- ScNi4As2 (scandium nickel arsenide) in P42/mnm: r²SCAN density 7.75 g/cm³, energy above competing phases -19 meV/atom, cohesive energy 4.66 eV/atom, states at Fermi level 0.63 per eV per atom